Simulation summary

We ran ωB97X-D3(BJ) on the gas-phase reaction InF3 + PH3 → In(PH2)F2 + HF and found that its ΔS_r(T = 298 K, P = 1 bar) is 6.9 J/(mol K) and its ΔZPE of reaction is 2.6 kJ/mol. When the gas-phase ligand exchange Cu(iPr-amd) + SiH2Cl2 → CuH + SiHCl2N(C(CH3)(NCH(CH3)2))(CH(CH3)2) (iPr-amd: N,N'-diisopropylacetamidinate) is calculated with ωB97X-D3(BJ), the ΔS_r(T = 298 K, P = 1 bar) is -37.1 J/(mol K) and the ΔZPE of reaction is -2.7 kJ/mol. When the bimolecular oxidative-addition reaction between Mo(C6H6)(CO)2(g) and CH3CH2I(g) producing Mo(C2H5)(C6H6)I(CO)2(g) is calculated with ωB97X-D3(BJ) (remark: the path may end in a higher isomer of the product), the ΔS_r(T = 298 K, P = 1 bar) is -184.5 J/(mol K) and the ΔZPE of reaction is 6.3 kJ/mol. We ran ωB97X-D3(BJ) on the gas-phase reaction In(CH3O)2Cl + CH3OH → In(CH3O)3 + HCl and found that its ΔS_r(T = 298 K, P = 1 bar) is -21.9 J/(mol K) and its ΔZPE of reaction is -11.9 kJ/mol. When the gas-phase reaction Sc(CH3O)2Cl + CH3OH → Sc(CH3O)3 + HCl is calculated with ωB97X-D3(BJ), the ΔS_r(T = 298 K, P = 1 bar) is -10.6 J/(mol K) and the ΔZPE of reaction is -12.8 kJ/mol. When the abstraction Ga(C2H5)3(g) + NH2(g) → Ga(CH3CH)(C2H5)2(g) + NH3(g) is calculated with ωB97X-D3(BJ), the ΔS_r(T = 298 K, P = 1 bar) is 8.5 J/(mol K) and the ΔZPE of reaction is 6.5 kJ/mol. We ran ωB97X-D3(BJ) on the gas-phase silylation reaction HfI4 + SiHCl3 → Hf(SiCl3)I3 + HI (remark: an atom bridges the metal and another atom in the product) and found that its ΔS_r(T = 298 K, P = 1 bar) is 2.7 J/(mol K) and its ΔZPE of reaction is -9.5 kJ/mol. We ran ωB97X-D3(BJ) on gas-phase ligand exchange between MoHF5 and AlH3 to form MoH2F4 and AlH2F (remark: a species has a lower, rearranged form) and found that its ΔS_r(T = 298 K, P = 1 bar) is 17.7 J/(mol K) and its ΔZPE of reaction is 2.9 kJ/mol. When the gas-phase ligand exchange Cu(Me-amd) + AlCl3 → CuCl + Al(Me-amd)Cl2 (Me-amd: N,N'-dimethylacetamidinate) is calculated with ωB97X-D3(BJ), the ΔS_r(T = 298 K, P = 1 bar) is -18.6 J/(mol K). When the gas-phase protolysis Ti(OH)I3 + H2O → Ti(OH)2I2 + HI is calculated with ωB97X-D3(BJ) (remark: a structure keeps a stray imaginary mode), the ΔS_r(T = 298 K, P = 1 bar) is -2.7 J/(mol K) and the ΔZPE of reaction is -8.6 kJ/mol. When gas-phase ligand exchange between HfH3I and SiH4 to form HfH4 and SiH3I is calculated with ωB97X-D3(BJ), the ΔS_r(T = 298 K, P = 1 bar) is -1.1 J/(mol K) and the ΔZPE of reaction is -3.4 kJ/mol. When gas-phase ligand exchange between Pt(CH2CHCH2)2 and GeH4 to form PtH(CH2CHCH2) and GeH3CH2CHCH2 is calculated with ωB97X-D3(BJ), the ΔS_r(T = 298 K, P = 1 bar) is 70.2 J/(mol K) and the ΔZPE of reaction is -0.6 kJ/mol. We ran ωB97X-D3(BJ) on the gas-phase protolysis AlF3 + (CH3)3CNH2 → Al((CH3)3CNH)F2 + HF and found that its ΔS_r(T = 298 K, P = 1 bar) is -18.4 J/(mol K) and its ΔZPE of reaction is -7.6 kJ/mol. We ran ωB97X-D3(BJ) on the gas-phase protolytic release of MeCpH from MeCpPtMe3 by CH3SH, leaving Pt(CH3S)(CH3)3 (MeCpH: 1-methylcyclopentadiene) and found that its ΔS_r(T = 298 K, P = 1 bar) is 22.9 J/(mol K) and its ΔZPE of reaction is 4.3 kJ/mol. We ran ωB97X-D3(BJ) on the gas-phase reaction AlH(CH3)2 + CH3SH → Al(CH3S)(CH3)2 + H2 and found that its ΔS_r(T = 298 K, P = 1 bar) is -42.3 J/(mol K) and its ΔZPE of reaction is -7.2 kJ/mol. We ran ωB97X-D3(BJ) on gas-phase ligand exchange between ScHBr2 and SiH4 to form ScH2Br and SiH3Br and found that its ΔS_r(T = 298 K, P = 1 bar) is 13.5 J/(mol K) and its ΔZPE of reaction is -4.5 kJ/mol.